{"compound": "Mg interstitial in a-AlN", "system": "charge 0, mean over cells' lowest sites", "method": "DFT-r2SCAN", "remark": "this method missed its lab check; a learned potential made the glass", "distance from Mg to its nearest neighbor [Å]": 2.03}
{"compound": "Al", "space_group": "Fm-3m, No. 225", "system": "Mg solute substituting for Al at the edge dislocation with Burgers vector 1/2⟨110⟩, Burgers vector 1/2⟨110⟩, line along ⟨112⟩, glide plane (111), one defect per 9.8 Å of line", "method": "DFT-PBEsol", "Mg nearest-neighbour distance in bulk [Å]": 2.87, "Löwdin partial charge of Mg in bulk material [e]": 1.48}
{"compound": "interstitial Mg in 42% H a-SiC:H", "system": "charge +1, mean over cells' lowest sites", "method": "DFT-r2SCAN", "remark": "this method missed its lab check; the glass is a bond-switching model; charge or spin leaves the guest in some cells", "distance from Mg to its nearest neighbor [Å]": 2.10}
{"compound": "Si", "space_group": "Fd-3m, No. 227", "system": "magnesium interstitial at the 90° Shockley partial, Burgers vector 1/6⟨112⟩, line along ⟨110⟩, glide plane (111), core structure: glide set, with the double-period reconstruction, one defect per 15.4 Å of line", "method": "DFT-r2SCAN", "nearest-neighbor distance of Mg at the dislocation core, charge state +1 [Å]": 2.66, "Löwdin charge on Mg at the dislocation core in charge state +1 [e]": 1.43, "local magnetic moment of Mg at the dislocation core, charge state +1 (Hirshfeld partitioning) [μ_B]": 0.13, "lowest-energy site to core center distance (q = +1) [Å]": 1.8, "percentage excess in Voronoi volume, in the pristine core, at its preferred site in charge state +1 [%]": 3.4}
{"compound": "Ir", "space_group": "Fm-3m", "system": "Mg on Ir's site at the 1/2⟨110⟩ edge dislocation, Burgers vector 1/2⟨110⟩, line along ⟨112⟩, glide plane (111), one defect per 9.4 Å of line", "method": "DFT-PBEsol", "Mg nearest-neighbour distance in bulk [Å]": 2.72, "Löwdin partial charge of Mg in bulk material [e]": 1.16}
{"compound": "gallium arsenide (GaAs)", "space_group": "F-43m, No. 216", "system": "Mg_Ga at the Ga core of the perfect 60° dislocation, Burgers vector 1/2⟨110⟩, line along ⟨110⟩, glide plane (111), core structure: glide set, with a 5/7 ring and a single period, one defect per 16.0 Å of line", "method": "DFT-r2SCAN", "nearest-neighbour distance of Mg in the bulk, charge state -1 [Å]": 2.54, "q_Löwdin(Mg), bulk, defect charge -1 [e]": 1.43}
{"compound": "extra Mg atom in OSG (SiCOH) in which one quarter of the bridges are CH2", "system": "charge +1, mean over cells' lowest sites", "method": "DFT-r2SCAN", "remark": "this method missed its lab check; the glass is a bond-switching model", "distance from Mg to its nearest neighbor [Å]": 2.10}
{"compound": "Ru", "space_group": "P6_3/mmc, No. 194", "system": "Mg replacing Ru at the 1/3⟨11-20⟩(0001) edge dislocation, Burgers vector 1/3⟨11-20⟩, line along ⟨1-100⟩, glide plane (0001), one defect per 9.3 Å of line", "method": "DFT-PBEsol", "Mg nearest-neighbour distance in bulk [Å]": 2.68, "Löwdin partial charge of Mg in bulk material [e]": 1.16}